{"compound": "TiIrSi₂", "space_group": "P2₁/m, No. 11", "method": "DFT (r2SCAN)", "near-Fermi-level density of states (DOS, window half-width ≈ 0.2 eV) [states/eV per atom]": 0.484}
{"compound": "TaNbN₂", "space_group": "P-6m2, No. 187", "system": "(11-20) slab, 4.5 Å thick layer", "method": "DFT (PBE)", "near-Fermi-level density of states (DOS, window half-width ≈ 0.2 eV) [states/eV per atom]": 0.709}
{"compound": "AuCuSn₂", "space_group": "P-3m1, No. 164", "system": "(10-10) slab, 11.2 Å thick layer", "method": "DFT (PBE)", "near-Fermi-level density of states (DOS, window half-width ≈ 0.2 eV) [states/eV per atom]": 0.465}
{"compound": "WMoSi₄", "space_group": "Cmmm, No. 65", "system": "(010) slab, 3.9 Å thick layer", "method": "DFT (LDA)", "near-Fermi-level density of states (DOS, window half-width ≈ 0.2 eV) [states/eV per atom]": 1.145}
{"compound": "CuAl2-type AgIn₂", "system": "(101) slab, 10.8 Å thick layer", "method": "PW91", "remark": "doubtful", "near-Fermi-level density of states (DOS, window half-width ≈ 0.2 eV) [states/eV per atom]": 0.390}
{"compound": "ZnIn₂", "space_group": "I4/mcm, No. 140", "system": "(101) slab, 4.3 Å thick layer", "method": "DFT (PBE)", "near-Fermi-level density of states (DOS, window half-width ≈ 0.2 eV) [states/eV per atom]": 0.609}
{"compound": "TaW₃Ag", "space_group": "Cm, No. 8", "method": "DFT (PBE)", "near-Fermi-level density of states (DOS, window half-width ≈ 0.2 eV) [states/eV per atom]": 0.652}
{"compound": "TiZr₂N₃", "space_group": "P-3m1, No. 164", "system": "(10-10) slab, 5.5 Å thick layer", "method": "DFT (PBE)", "near-Fermi-level density of states (DOS, window half-width ≈ 0.2 eV) [states/eV per atom]": 0.572}
{"compound": "L12 Fe₃Ni", "space_group": "Pm-3m, No. 221", "system": "(111) slab, 8.0 Å thick layer", "method": "vdW-DF", "near-Fermi-level density of states (DOS, window half-width ≈ 0.2 eV) [states/eV per atom]": 1.143, "DOS spin polarization near EF [%]": -51.63, "maximum local spin moment [Bohr magnetons]": 2.713}
{"compound": "HfMoN₂", "space_group": "P-6m2, No. 187", "system": "(11-20) slab, 7.3 Å thick layer", "method": "DFT (PBE)", "near-Fermi-level density of states (DOS, window half-width ≈ 0.2 eV) [states/eV per atom]": 0.538}
{"compound": "HfTi3N4", "space_group": "C2/m", "system": "(010) surface, 7.7 Å film", "method": "DFT (r2SCAN)", "near-Fermi-level density of states (DOS, window half-width ≈ 0.2 eV) [states/eV per atom]": 0.514}
{"compound": "VW₂Si₆", "space_group": "Fmmm, No. 69", "system": "(001) slab, 20.4 Å thick layer", "method": "RPBE", "near-Fermi-level density of states (DOS, window half-width ≈ 0.2 eV) [states/eV per atom]": 0.462}
{"compound": "Ni", "system": "(111) film, about 10 Å thick, with Ag for the outermost Ni", "method": "DFT (PBE)", "near-Fermi-level density of states (DOS, window half-width ≈ 0.2 eV) [states/eV per atom]": 1.177, "DOS spin polarization near EF [%]": -69.64, "maximum local spin moment [Bohr magnetons]": 0.729}
{"compound": "cobalt metal (Co)", "system": "(111) thin film, roughly 8 angstroms thick", "method": "RPBE", "near-Fermi-level density of states (DOS, window half-width ≈ 0.2 eV) [states/eV per atom]": 0.753, "DOS spin polarization near EF [%]": -61.79, "maximum local spin moment [Bohr magnetons]": 1.710}
{"compound": "CuZnAl₄", "space_group": "I422, No. 97", "system": "(100) slab, 12.4 Å thick layer", "method": "AM05", "near-Fermi-level density of states (DOS, window half-width ≈ 0.2 eV) [states/eV per atom]": 0.400}
{"compound": "PdNiGe2", "space_group": "Pmc21", "system": "(010) surface, 18.0 Å film", "method": "DFT (PBE)", "near-Fermi-level density of states (DOS, window half-width ≈ 0.2 eV) [states/eV per atom]": 0.407}
{"compound": "HfTaTe4", "space_group": "P2/m", "method": "DFT (PBEsol)", "near-Fermi-level density of states (DOS, window half-width ≈ 0.2 eV) [states/eV per atom]": 0.489}
{"compound": "NbSnS4", "space_group": "P2/m", "method": "PBE+D3(BJ)", "near-Fermi-level density of states (DOS, window half-width ≈ 0.2 eV) [states/eV per atom]": 0.443}
{"compound": "ZrC", "system": "(001) film, about 12 Å thick, with Ti for the outermost Zr", "method": "DFT (PBEsol)", "near-Fermi-level density of states (DOS, window half-width ≈ 0.2 eV) [states/eV per atom]": 0.191}
{"compound": "HfTiSi", "space_group": "Cmcm, No. 63", "system": "(001) slab, 10.7 Å thick layer", "method": "DFT (r2SCAN)", "near-Fermi-level density of states (DOS, window half-width ≈ 0.2 eV) [states/eV per atom]": 1.113}
{"compound": "Pt3Hg", "space_group": "Pm-3m", "system": "(111) surface, 11.6 Å film", "method": "DFT (PBEsol)", "near-Fermi-level density of states (DOS, window half-width ≈ 0.2 eV) [states/eV per atom]": 1.013}
{"compound": "TiW₃Al₂C₂", "space_group": "P3m1, No. 156", "method": "DFT (r2SCAN)", "near-Fermi-level density of states (DOS, window half-width ≈ 0.2 eV) [states/eV per atom]": 0.395}
{"compound": "CdIn₂", "space_group": "C2/m, No. 12", "system": "(001) slab, 7.6 Å thick layer", "method": "DFT (PBEsol)", "remark": "doubtful", "near-Fermi-level density of states (DOS, window half-width ≈ 0.2 eV) [states/eV per atom]": 0.643}
{"compound": "PdPt5Ge3", "space_group": "Amm2", "system": "(010) surface, 17.6 Å film", "method": "DFT (LDA)", "near-Fermi-level density of states (DOS, window half-width ≈ 0.2 eV) [states/eV per atom]": 0.269}
{"compound": "MnP-type PdSi", "space_group": "Pnma", "method": "DFT (r2SCAN)", "near-Fermi-level density of states (DOS, window half-width ≈ 0.2 eV) [states/eV per atom]": 0.223}
{"compound": "2H-tantalum(IV) sulfide", "space_group": "P6₃/mmc, No. 194", "system": "two-dimensional crystal, 5 monolayers", "method": "PBE+D3(BJ)", "near-Fermi-level density of states (DOS, window half-width ≈ 0.2 eV) [states/eV per atom]": 0.749}
{"compound": "cobalt monoboride (CoB)", "space_group": "Pnma, No. 62", "method": "DFT (PBE)", "remark": "doubtful", "near-Fermi-level density of states (DOS, window half-width ≈ 0.2 eV) [states/eV per atom]": 0.181}
{"compound": "TiWC₂", "space_group": "R-3m, No. 166", "system": "(11-20) slab, 6.0 Å thick layer", "method": "r2SCAN+rVV10", "near-Fermi-level density of states (DOS, window half-width ≈ 0.2 eV) [states/eV per atom]": 0.393}
{"compound": "AgCdSb", "space_group": "F-43m, No. 216", "method": "DFT (PBEsol)", "near-Fermi-level density of states (DOS, window half-width ≈ 0.2 eV) [states/eV per atom]": 0.314, "Fermi velocity averaged over the Fermi surface [10⁵ m/s]": 9.212}
{"compound": "PdPtAsI", "space_group": "R3m, No. 160", "system": "two-dimensional crystal, 2 monolayers", "method": "PBE+D3(BJ)", "near-Fermi-level density of states (DOS, window half-width ≈ 0.2 eV) [states/eV per atom]": 0.412}
{"compound": "ZrGe", "space_group": "Pnma", "method": "DFT (LDA)", "remark": "doubtful", "near-Fermi-level density of states (DOS, window half-width ≈ 0.2 eV) [states/eV per atom]": 0.207}
{"compound": "ZrTiS₂", "space_group": "P4mm, No. 99", "method": "DFT (PBEsol)", "near-Fermi-level density of states (DOS, window half-width ≈ 0.2 eV) [states/eV per atom]": 0.767, "Fermi velocity averaged over the Fermi surface [10⁵ m/s]": 4.204, "Voigt–Reuss–Hill shear modulus [GPa]": 56.61, "polycrystalline Young's modulus (Hill) [GPa]": 147.3, "second-order elastic constant C11 [GPa]": 202.6, "second-order elastic constant C12 [GPa]": 130.9}